Calculated properties

Compound; Symmetry; System; Method; Result
B3 BeTe; -; S atom occupying a Te lattice site, 12.5% S; DFT-HSE06; "lattice constant a 5.539 Å; mean distance from the doped site to its 4 nearest neighbours 2.221 Å; change in volume per atom -4.777 %"
rock salt GaP; Fm-3m, #225; neutral Ga-site vacancy, 32-atom cell, Ga-rich; DFT-r2SCAN; defect formation energy 1.54 eV